According to r2SCAN+rVV10, Cr2MgTe5Zr [P3m1] has a mean atomic volume of 26.5 A^3/atom.